Computed values

HSE06 hybrid DFT gives a defect pair of H at an interstitial site and F replacing O in alpha-quartz SiO2 (charge +1, spin 1/2, about C1 symmetry, nucleus: O with 2 Si at 1.61 to 1.62 Å, 2.32 Å from the atom with the most spin) (remark: this charge is never the stable one) a p-orbital spin population in the atom's PAW sphere of 0.019 electrons.
HSE06 hybrid DFT gives Y replacing Al in sapphire (Al2O3) (charge +1, spin 1/2, about C1 symmetry, nucleus: O with 4 Al at 1.84 to 1.98 Å, 2.71 Å from the atom with the most spin) a p-orbital spin population in the atom's PAW sphere of 0.025 electrons.
HSE06 hybrid DFT gives La replacing Hf in monoclinic HfO2 (P2_1/c) (charge 0, spin 1/2, about C1 symmetry, nucleus: O with 2 Hf at 2.04 to 2.10 Å, 1 O at 2.10 Å and 1 La at 2.36 Å, with the most spin) a p-orbital spin population in the atom's PAW sphere of 0.426 electrons.
HSE06 hybrid DFT gives C at an interstitial site in β-Si3N4 (charge 0, spin 1, about Cs symmetry, nucleus: N with 3 Si at 1.71 to 1.73 Å, 3.92 Å from the atom with the most spin) a p-orbital spin population in the atom's PAW sphere of 0.009 electrons.